DFT-PBEsol predicts that a neutral Ag monovacancy (site 2 of 6) in BiIn4Ag15 (space group P4/mmm) (supercell size: 40 atoms, reference: pure elements) has a formation energy of 0.7 eV. PET-MAD-S 1.6 (machine-learned potential) gives a neutral Cu-on-Au antisite defect (site 1 of 7) in Cu3Au13 (space group Amm2) (gold-rich, 32 atoms/cell) a formation energy of -0.1 eV. DFT-PBEsol gives a neutral Nb-on-Ru antisite defect in NbRuO4 (space group R-3m) (supercell size: 24 atoms, reference: pure elements) a formation energy of -4.8 eV. MACE-MPA-0 (machine-learned potential) predicts that a neutral Pd monovacancy (site 2 of 3) in Cu3Pd5 (space group Cmmm) (palladium-rich, 32 atoms/cell) has a formation energy of 1.3 eV. PET-OMAD-S (machine-learned potential) gives a neutral Al monovacancy in AlGa2Sc2 (space group P4/mbm) (supercell size: 30 atoms, reference: pure elements) a formation energy of 1.9 eV. PET-OMat-S (machine-learned potential) predicts that a neutral In monovacancy (site 1 of 2) in SnIn2Ni6Sb (space group Pmm2) (supercell size: 30 atoms, reference: pure elements) has a formation energy of 2.8 eV. r²SCAN+rVV10 predicts that a neutral P-on-Se antisite defect (site 2 of 2) in Y6GeP2Se3 (space group P-1) (supercell size: 36 atoms, reference: pure elements) has a formation energy of 0.5 eV. DFT-PBEsol predicts that a neutral Li interstitial in Zn7CdS6Te2 (space group Cm) (supercell size: 32 atoms, reference: pure elements) has a formation energy of 0.4 eV. DFT-PBEsol predicts that a neutral Cu monovacancy (site 2 of 2) in GaCu6Au (space group P-6m2) (supercell size: 24 atoms, reference: pure elements) has a formation energy of 0.9 eV. DFT-r2SCAN predicts that a neutral Ru-on-vanadium antisite defect in Ru4VSi3 (space group P4/mmm) (supercell size: 32 atoms, reference: pure elements) has a formation energy of 2.4 eV. DFT (LDA) gives a neutral In monovacancy (site 1 of 4) in AlGa3In4P8 (space group Pm) (supercell size: 32 atoms, reference: pure elements) (remark: doubtful: it includes the strain energy of another functional's geometry) a formation energy of 4.0 eV. PET-OMat-S+D3(BJ) (machine-learned potential) predicts that a neutral native As interstitial in Ga7P3As3Sb (space group Cm) (supercell size: 42 atoms, reference: pure elements) has a formation energy of 2.6 eV. DFT-PBEsol gives a neutral La monovacancy in Pd9ZrLa2 (space group P4/mmm) (supercell size: 24 atoms, reference: pure elements) a formation energy of 5.2 eV. r²SCAN+D3(BJ)-ATM predicts that a neutral N vacancy in Sc8C3N (space group R-3m) (48-atom cell, from the pure elements) has a formation energy of 4.7 eV. r²SCAN+D3(BJ) predicts that a neutral Se monovacancy (site 2 of 4) in Ga7InSe4S4 (space group Pm) (supercell size: 32 atoms, reference: pure elements) has a formation energy of 3.2 eV. DFT-PBEsol predicts that a neutral Si-on-Te antisite in BaAg2SiSe2Te2 (space group C2) (32-atom cell, from the pure elements) has a formation energy of 1.8 eV.